Calculations on the reaction [C6H5N]H* + Ru(EtCp)(NC4H4) → [C6H5N]Ru(NC4H4)* + EtCpH (Ru(EtCp)(NC4H4) = (ethylcyclopentadienyl)(pyrrolyl)ruthenium) at a full inhibitor layer of aniline (bound by aniline → C6H6N* + ½ H2; 5.4 per nm²), less one molecule per cell, on clean (111) facet of Cu (1.48 nm² supercell) with r²SCAN+rVV10 (remark: not checked against measurements; a lower path may exist; from a constrained structure, not a true saddle) yield an energy of the transition state with respect to the separated reactants of 5.31 eV and a transition-state energy relative to the adsorbed state of 5.91 eV. Calculations on the reaction [C6H6N]* + HfCp2Me2 → Me* + [C6H6N]Hf(C5H5)2Me* (HfCp2Me2 = bis(cyclopentadienyl)dimethylhafnium) at a full inhibitor layer of aniline (bound by aniline → C6H6N* + ½ H2; 2.7 per nm²) on clean (110) facet of W (1.48 nm² supercell) with r²SCAN+rVV10 (remark: not checked against measurements; from a constrained structure, not a true saddle) yield an energy of the transition state with respect to the separated reactants of -0.81 eV. Calculations on the reaction Ru(EtCp)2 → C14H17Ru* + H* (by C-H scission; Ru(EtCp)2 = bis(ethylcyclopentadienyl)ruthenium) at a full inhibitor layer of butyl(dimethylamino)dimethylsilane (bound by SiMe2(nBu)(NMe2) → SiC8H20N* + ½ H2; 1.9 per nm²) on clean (0001) facet of Ru (1.57 nm² supercell) with rev-vdW-DF2//r²SCAN+rVV10 (remark: not checked against measurements; an unconfirmed saddle; the inhibitors move aside, over an unknown barrier) yield an energy of the transition state with respect to the separated reactants of 0.56 eV, a transition-state energy relative to the adsorbed state of 1.21 eV and a shift of the transition-state energy by the inhibitor, inhibited less uninhibited surface, each at its best site of 2.39 eV. Calculations on the reaction RuCpEt(CO)2 → Ru(C5H5)Et(CO)* + CO* (RuCpEt(CO)2 = dicarbonyl(cyclopentadienyl)(ethyl)ruthenium) at a full inhibitor layer of bis(dimethylamino)dimethylsilane (bound by SiMe2(NMe2)2 → SiC4H12N* + C2H6N*; 1.1 per nm²), less one molecule per cell, on clean TiN(100) surface (1.78 nm² supercell) with rev-vdW-DF2//r²SCAN+rVV10 (remark: not checked against measurements; an unconfirmed saddle; other bonds change too) yield an energy of the transition state with respect to the separated reactants of -0.36 eV, a transition-state energy relative to the adsorbed state of 0.45 eV and a shift of the transition-state energy by the inhibitor, inhibited less uninhibited surface, each at its best site of -0.17 eV. With rev-vdW-DF2//r²SCAN+rVV10, we obtain for the reaction [C2H6N]* + Ru(tmm)(CO)3 → [C2H6N]Ru(tmm)(CO)2* + CO (Ru(tmm)(CO)3 = tricarbonyl(trimethylenemethane)ruthenium) at a full inhibitor layer of (dimethylamino)trimethylsilane (bound by SiMe3(NMe2) → SiC3H9* + C2H6N*; 0.8 per nm²) on clean, unfunctionalized surface of amorphous HfO2 (1.19 nm² supercell) (remark: not checked against measurements; an unconfirmed saddle; one patch of a glass that a learned potential made) an energy of the transition state with respect to the separated reactants of 1.48 eV and a transition-state energy relative to the adsorbed state of 2.33 eV. With r²SCAN+rVV10, we obtain for the reaction [C2H3O2]* + CoCp(CO)2 → [C2H3O2]Co(C5H5)(CO)* + CO (CoCp(CO)2 = dicarbonyl(cyclopentadienyl)cobalt) at a full inhibitor layer of acetic acid (bound by AcOH + OH* → C2H3O2* + H2O; 3.4 per nm²), less one molecule per cell, on amorphous SiO2 film surface with an areal OH density of 4.1/nm² (1.45 nm² supercell) (remark: not checked against measurements; an unconfirmed saddle; one patch of a glass that a learned potential made; the slab has a lower form) an energy of the transition state with respect to the separated reactants of 1.24 eV and a transition-state energy relative to the adsorbed state of 1.93 eV.